Simulation summary

| compound | symmetry | functional | result |
|---|---|---|---|
| LiTi$_2$As$_3$ | P$\bar{4}$m2, tetragonal | HSE06 | average volume per atom 16.0 Å³/atom |
| Nb$_5$Ir | Cmmm, orthorhombic | SevenNet-l3i5 (machine-learned potential) | frequency of the lowest Γ-point optical mode (negative values denote imaginary frequencies) 63.06 cm^-1 |